Simulation summary

[r2SCAN-L] NbIrCoAl (space group F-43m): V/N = 14.5 Å^3/atom
[PET-OMat-S (machine-learned potential)] ZnB2O4 (space group C2/c): bulk modulus B_0 = 85 GPa
[r2SCAN] Ti₃CN₂ (space group Immm): electrical resistivity at 300 K = 15.5 μΩ-cm
[PET-OMat-S (machine-learned potential)] SbB₃N₄ (space group P4̄m2): heat of formation = -0.40 eV atom⁻¹
[PBEsol] LaTlSeTe (space group R3m): V/N = 33.4 Å^3/atom
[rev-vdW-DF2] ordered W₀.₅Mo₀.₅S₂ (space group P6̄m2), uniaxial strain ∥ [112̄0]: -1%: V/N = 17.9 Å^3/atom
[r2SCAN+D3(BJ)] CuAl₄InO₈ (copper aluminum indium oxide) (space group R3m): V/N = 9.9 Å^3/atom
[HSE06] intermetallic Mo₂AlRh (space group Pmm2): calculated band gap = 0.00 eV
[TM] intermetallic TiPtAl₂ (space group P4/mmm): DOS near E_F (about ±0.2 eV) = 0.357 states/eV per atom, average Fermi velocity = 3.792 10⁵ m/s
[HSE06+D3(BJ)] ZnCdAl₂Br₈ (zinc cadmium aluminum bromide) (space group P1): calculated band gap = 3.72 eV
[r2SCAN] intermetallic SrRhGa₃ (space group I4mm): volumetric mass density = 6.575 g/cm³, mean NN distance = 2.635 Å, lattice parameter a = 4.366 Å, cell length c = 10.59 Å, avg. NN distance at the Rh site (5 neighbors) = 2.487 Å
[mBEEF] Rb₂Mg₂PAs (space group P4mm): V/N = 27.9 Å^3/atom
[PET-MAD-S 1.6 (machine-learned potential)] KRb₃Pt₂H₄ (potassium rubidium platinum hydride) (space group P4̄m2): V/N = 25.4 Å^3/atom
[MACE-MPA-0 (machine-learned potential)] intermetallic Ru₃Cu₂Ag (space group P3m1): minimum optical phonon frequency ω_min at the Γ point (imaginary modes negative) = 49.56 1/cm
[r2SCAN] Rb₂Sb₂STe₃ (space group P1): lattice parameter a = 6.645 Å, lattice parameter b = 7.072 Å, cell length c = 7.619 Å, volumetric mass density = 4.164 g/cm³, mean NN distance = 2.838 Å, mean separation ⟨d⟩ between rubidium and its 2 closest neighbors = 3.413 Å
[r2SCAN+D3(BJ)] SnTiSSe3 (space group P3m1): V/N = 23.4 Å^3/atom